compound	case	method	normal kinetic energy of the departing fragment at 16.19 fs [eV]	normal kinetic energy of the departing fragment at 31.8 fs [eV]	normal kinetic energy of the departing fragment at 50.73 fs [eV]	normal kinetic energy of the departing fragment at 71.3 fs [eV]	normal kinetic energy of the departing fragment at 96.99 fs [eV]	normal kinetic energy of the departing fragment at 130.39 fs [eV]
initially clean W(110) with 28.3 H atoms added per nm²	recoil ejection of WH from the surface, kick along the outward normal to the group WH as a whole, which has 10 W-W and 4 W-H bonds to the surface and whose W lies 1.73 Å below the highest atom, 0.85 nm² cell at 0 K, one trajectory after a recoil of 11.28 eV, the departing fragment being the kicked atoms with any ligands that hung on them, less any that have broken away	r²SCAN molecular dynamics	9.94	8.15	6.06	4.40	2.88	1.50